Q: What does r²SCAN give for MgScNi in P4/mmm?
A: The electronic density of states near the Fermi level (within about 0.4 eV) is 0.606 states/eV per atom.

Task: estimate the rVV10 result for U$_{4}$SbPN$_{4}$ in Cmmm.
Answer: magnetic moment 0.60 Bohr magnetons per atom

Task: estimate the SOGGA result for the CdYCsBr$_{6}$(11$\bar{2}$0) surface in P312 (7.2 Å thick layer) (remark: doubtful: it includes the strain energy of another functional's geometry).
Answer: surface energy γ 0.10 J/m2

Task: estimate the HSE result for the Gd$_{2}$Te$_{3}$(100) surface in Pnma (11.9 Å thick layer).
Answer: magnetic moment 2.80 Bohr magnetons per atom